[GGA-PBE] monoclinic Li4Sc2TaNbS8 in No. 12: mean distance from Ta to its 6 nearest neighbours = 2.518 Å, mean distance from Nb to its 6 nearest neighbours = 2.537 Å